Computed values

Calculations on an interstitial ruthenium atom in zinc blende gallium(III) antimonide (chemical potentials referenced to the elemental phases) with rev-vdW-DF2 with HSE06 band edges (remark: an unsure finite-size correction; a lower state may be missing; the guest may have taken a host atom's site; not checked against measurements) yield a formation energy for E$_{F}$ in the middle of the band gap of 2.48 eV and a q minimizing the formation energy E$_{f}$(q) at E$_{F}$ = E$_{g}$/2 above the VBM of 1 e.
With rev-vdW-DF2 with HSE06 band edges, we obtain for Ga on Ca's site in CaF2 (Fm-3m) (with the pure elements as reservoirs) (remark: not checked against measurements) a formation energy for E$_{F}$ in the middle of the band gap of 5.63 eV and a q minimizing the formation energy E$_{f}$(q) at E$_{F}$ = E$_{g}$/2 above the VBM of 1 e.
Calculations on an interstitial fluorine atom in rhombohedral barium metatitanate (chemical potentials referenced to the elemental phases) with rev-vdW-DF2 with HSE06 band edges (remark: a lower state may be missing; not checked against measurements) yield a formation energy for E$_{F}$ in the middle of the band gap of -0.45 eV and a q minimizing the formation energy E$_{f}$(q) at E$_{F}$ = E$_{g}$/2 above the VBM of 1 e.
Calculations on an interstitial argon atom in CuAu-I Ga$_{0.5}$Al$_{0.5}$As (chemically ordered alloy, elemental reservoirs (Δμ$_{i}$ = 0 for all species)) with HSE06 (remark: a lower state may be missing; not checked against measurements) yield a formation energy for E$_{F}$ in the middle of the band gap of 4.75 eV, a q minimizing the formation energy E$_{f}$(q) at E$_{F}$ = E$_{g}$/2 above the VBM of 0.00 e and a charge-state 0 formation energy (E$_{F}$ at the VB maximum) of 4.75 eV.
With HSE06, we obtain for carbon substituting for silicon in sinoite (disilicon dinitride oxide) (chemical potentials referenced to the elemental phases) (remark: not checked against measurements) a formation energy for E$_{F}$ in the middle of the band gap of 6.02 eV, a q minimizing the formation energy E$_{f}$(q) at E$_{F}$ = E$_{g}$/2 above the VBM of 0.00 e, a charge-state 0 formation energy (E$_{F}$ at the VB maximum) of 6.02 eV and a charge-state -2 formation energy (E$_{F}$ at the VB maximum) of 16.43 eV.
With rev-vdW-DF2 with HSE06 band edges, we obtain for silicon substituting for indium in zinc blende indium monoarsenide (chemical potentials referenced to the elemental phases) (remark: not checked against measurements) a formation energy for E$_{F}$ in the middle of the band gap of 0.18 eV and a q minimizing the formation energy E$_{f}$(q) at E$_{F}$ = E$_{g}$/2 above the VBM of 1 e.
Calculations on rhenium substituting for zirconium in t-zirconium(IV) oxide (chemical potentials referenced to the elemental phases) with rev-vdW-DF2 with HSE06 band edges (remark: not checked against measurements) yield a formation energy for E$_{F}$ in the middle of the band gap of 7.30 eV and a q minimizing the formation energy E$_{f}$(q) at E$_{F}$ = E$_{g}$/2 above the VBM of 1 e.
Calculations on phosphorus substituting for yttrium in YAG (yttrium aluminium garnet) (chemical potentials referenced to the elemental phases) with r2SCAN with HSE06 band edges (remark: not checked against measurements) yield a formation energy for E$_{F}$ in the middle of the band gap of 8.63 eV and a q minimizing the formation energy E$_{f}$(q) at E$_{F}$ = E$_{g}$/2 above the VBM of 0.00 e.